aqueous cleavage of the In-O bond of [In(OH)3-OSi(OH)3]⁻ (a cluster model of a silicate of In) by F⁻, alternative path (not the lowest found) with the incoming ligand adding to the metal first, 3 extra explicit waters, 1 M etchant by ωB97M-V/C-PCM//B3LYP-D4 (remark: this method missed its lab check; continuum solvation is poor at so high a charge; the metal has fewer neighbors than in many solids, so may react far more easily than its film; the metal may hold too few waters; ωB97M-V's barriers on metals are below measured ones; forms with a further bridge, which can be much lower, were left out) -> Gibbs energy barrier at 25 °C (largest rise from the reactants or any minimum reached first) 31.4 kJ/mol
aqueous-phase oxidation of SiH(GeH3)(SiH3)-GeH3 (a model cluster for SiGe) with H2O2 at the Si-Ge bond, 3 additional explicit water molecules, 1 M etchant, single-step oxidation, alternative to the lowest pathway found by LC-ωPBE-D3(BJ)/SMD//B3LYP-D4 (remark: this method missed its lab check; ωB97M-V's barriers for Ge and SiGe are far above those from measured etch rates) -> Gibbs energy barrier at 25 °C (largest rise from the reactants or any minimum reached first) 174.9 kJ/mol
oxidation of the silicon model compound SiH2(SiH3)–H at the Si–H bond with AcOOH in water, 3 additional explicit water molecules, 1 M etchant, single-step oxidation, alternative to the lowest pathway found by PBE0-D3(BJ)/SMD//B3LYP-D4 (remark: this method missed its lab check) -> Gibbs energy barrier at 25 °C (largest rise from the reactants or any minimum reached first) 119.8 kJ/mol
reaction of HF with Si(CH3)(NH2)2–NHSiH3 (model compound for SiCN) that cleaves the Si–N linkage in aqueous solution, associative alternative to the lowest reaction path identified, at 1 M etchant with 3 more explicit waters by ωB97M-V/C-PCM//B3LYP-D4 (remark: this method missed its lab check; ωB97M-V's Si-N barriers are far below those from measured etch rates) -> Gibbs energy barrier at 25 °C (largest rise from the reactants or any minimum reached first) 71.6 kJ/mol
cleavage of the Zn–O bond of the Zn(OH)(H2O)2–OIn(OH)2(H2O) cluster by H3PO4 in aqueous solution (model of In, Ga, Zn or Sn oxide, e.g. IGZO or ITO), alternative path (not the lowest found) with the incoming ligand adding to the metal first, 3 extra explicit waters, 1 M etchant by ωB97M-V/SMD//B3LYP-D4 (remark: this method missed its lab check; the metal has fewer neighbors than in many solids, so may react far more easily than its film; the metal may hold too few waters; ωB97M-V's barriers on metals are below measured ones; forms with a further bridge, which can be much lower, were left out) -> Gibbs energy barrier at 25 °C (largest rise from the reactants or any minimum reached first) 34.0 kJ/mol
Ge–Ge scission by F⁻ in aqueous media (germanium modeled as the GeH2F–GeH3 cluster), reactants plus 3 explicit H2O, etchant conc. 1 M, direct non-adduct route by PBE0-D3(BJ)/SMD//B3LYP-D4 (remark: this method missed its lab check; ωB97M-V's barriers for Ge and SiGe are far above those from measured etch rates) -> Gibbs energy barrier at 25 °C (largest rise from the reactants or any minimum reached first) 130.7 kJ/mol, log10 of the Eyring rate per bond in s⁻¹ (25 °C, 1 mol/L of etchant) -10.1
reaction of the HF2⁻ anion with Si(OH)3–OSi(OH)3 (model compound for SiO2) that cleaves the Si–O linkage in water, associative alternative to the lowest reaction path identified, at 1 M etchant with 3 more explicit waters by ωB97M-V/SMD//B3LYP-D4 (remark: this method missed its lab check) -> Gibbs energy barrier at 25 °C (largest rise from the reactants or any minimum reached first) 46.9 kJ/mol
H2SO4-assisted hydrolysis of the Si–O bond in Si(OSiH3)2(CH3)-OSiH3 (a low-k organosilicate cluster model) in aqueous solution, reactants plus 3 explicit H2O, preformed etchant complex conc. 1 M, associative mechanism by LC-ωPBE-D3(BJ)/SMD//B3LYP-D4 (remark: this method missed its lab check) -> Gibbs energy barrier at 25 °C (largest rise from the reactants or any minimum reached first) 82.8 kJ/mol, log10 of the Eyring rate per bond in s⁻¹ (25 °C, 1 mol/L of preassociated etchant) -1.7